{"formula": "Sc2Ni3", "sg": "Cmce, #64", "xc": "r2SCAN, at 300 K with vibrations", "mean atomic volume at T = 300 K (r²SCAN, lattice vibrations included) [A^3/atom]": 15.12}
{"formula": "Bi2Ge2S5", "sg": "P-3m1", "xc": "r2SCAN+rVV10", "compression modulus [GPa]": 42}
{"formula": "Ag3TaSe4", "sg": "P-43m", "xc": "DD-r2SCANH with spin-orbit coupling", "DD-r²SCANH direct–fundamental gap difference Eg,dir − Eg [eV]": 0.45}
{"formula": "AgHg2AlTe4", "sg": "I-42m, #121", "xc": "r²SCAN", "lattice thermal conductivity κa at 300 K from r2SCAN BTE calculations [W/(m·K)]": 0.71, "lattice thermal conductivity along the b axis at 300 K (BTE, r2SCAN) [W/(m·K)]": 0.71, "c-axis lattice thermal conductivity at 300 K from the Boltzmann transport equation with r2SCAN [W/(m·K)]": 0.63, "κ-weighted median phonon MFP (r2SCAN, BTE, 300 K) [nm]": 64.4, "mean κ_lat at 300 K with no phonon–isotope scattering (r2SCAN phonon BTE) [W/(m·K)]": 0.68, "proportion of heat-carrying phonon scattering due to four-phonon interactions in an r2SCAN BTE calculation at 300 K [%]": 37.0}
{"formula": "Sr3P4", "sg": "Fdd2, #43", "xc": "AMSET without the carriers' screening of phonons (r2SCAN's bands fitted to HSE06's, with spin-orbit coupling)", "polar optical phonon (POP) fraction of intrinsic electron scattering at 600 K [%]": 95, "AMSET n-type PF_best/PF_worst at 600 K and the optimal doping for the best axis": 4.3, "n-type PF_max at 600 K (AMSET, best axis) [μW/(cm K²)]": 16.3, "electrical conductivity σ calculated with AMSET for 10¹⁹ cm⁻³ electron doping at 600 K [S/cm]": 14, "AMSET carrier mobility at an n-type doping level of 10¹⁹ cm⁻³ and T = 600 K [cm²/Vs]": 9}
{"formula": "Ti3Nb2Ge3", "sg": "P63/mcm, #193", "xc": "r²SCAN", "ρ [g/cc]": 6.78, "energy above the convex hull of competing phases [meV/atom]": 47, "E_coh [eV per atom]": 5.46, "DOS at the Fermi level [per eV per atom]": 0.65}
{"formula": "NaRu2O4(001) surface", "sg": "Pnma, #62", "xc": "r²SCAN", "WF [eV]": 4.22}
{"formula": "ZrTi2Sb", "sg": "P42/mmc", "xc": "r²SCAN", "compression modulus [GPa]": 109}
{"formula": "HfCuSiAs", "sg": "P4/nmm, #129", "xc": "r²SCAN", "G-modulus [GPa]": 81, "Young's modulus (Y) [GPa]": 203}
{"formula": "BeCdGe2P4", "sg": "I-4, #82", "xc": "Boltzmann equation in r2SCAN", "relative coherence contribution to the lattice thermal conductivity at 300 K (BTE, r2SCAN) [%]": 0.28, "ratio of maximum to minimum directional lattice thermal conductivity at 300 K from the Boltzmann transport equation with the r2SCAN functional": 1.21, "κ_lat along the lowest-conductivity axis (T = 300 K, BTE, r²SCAN) [W/(m·K)]": 17.60, "r2SCAN Boltzmann-equation mean phonon linewidth relative to frequency at 300 K [%]": 0.47, "lattice thermal conductivity (κxx + κyy + κzz)/3 at 300 K (r2SCAN, BTE) [W/(m·K)]": 20.09}
{"formula": "La2ZnFeO6", "sg": "R-3, #148", "xc": "r²SCAN", "ρ [g/cc]": 7.05, "energy above the convex hull of competing phases [meV/atom]": -12, "E_coh [eV per atom]": 5.77}
{"formula": "MnAl4", "sg": "I4/m, #87", "xc": "time-dependent r2SCAN", "energy loss at the strongest EEL peak by time-dependent density functional theory [eV]": 16.7}